Simulation summary

Within r2SCAN, an In atom (bonded to 4 O and 1 H; to 5 O without the defect; 1.94 Å from the defect) at an O vacancy holding one H (charge +1; as H on metal; the missing O was bonded to 2 In and 2 Zn; nearest metals Zn at 2.0 Å, In at 2.1 Å, In at 2.4 Å, Zn at 2.6 Å and Zn at 3.1 Å) in amorphous multicomponent oxide with In, Ga and Zn cations in a mole ratio of 3:1:1 (remark: such values missed their lab check, which had only other elements; a learned potential made the glass) is found to have a ¹¹⁵In NQCC (C_Q) of -277 MHz and an EFG asymmetry parameter η of 0.49.